Calculated properties

We ran DFT-r2SCAN on an O atom (bonded to 2 In and 1 Ga; 3.60 Å from the defect) at an O vacancy (charge 0; the missing O was bonded to 1 In, 1 Ga and 1 Zn; nearest metals Ga at 1.5 Å, In at 1.9 Å, Zn at 3.0 Å, Zn at 3.4 Å and Zn at 3.7 Å) in InGaZnO4 (amorphous, low density, 5.24 g/cm³) (remark: not checked against measurements; a learned potential made the glass; with the core hole its sign may differ) and found that its initial-state O 1s core-level shift (CLS) from the mean O binding energy in the defect-free film is 0.24 eV and its O 1s binding energy shift without final-state effects, relative to the same atom in the absence of the defect is -0.10 eV.